Computed values

the reaction Hdmpd* → dmpd* + H* on Ru(0001), Hdmpd: 2,4-dimethyl-1,3-pentadiene, dmpd: 2,4-dimethylpentadienyl; rev-vdW-DF2 (remark: not checked against measurements); ΔrE for separately adsorbed species -0.56 eV